Crystal	Space group	Theory	Result
Ga2N2OSZn2	Pm, #6	PBEsol	mean distance from O to its 4 nearest neighbours 2.088 Å; mean distance from S to its 4 nearest neighbours 2.272 Å
AgGaOS	I212121, #24	HSE06	mean distance from O to its 4 nearest neighbours 2.217 Å